Calculated properties

At the LAK on r²SCAN geometries level, an In atom (bonded to 5 O at 2.13 to 2.19 Å) in a-InGaZnO₄ model prepared by cooling at 3 K/ps (quenched structure 7, no defects) (remark: such values missed their lab check, which had only other elements; a learned potential made the glass; the sign means little, as η is near 1) shows a ¹¹⁵In quadrupolar coupling constant C_Q of 93 MHz.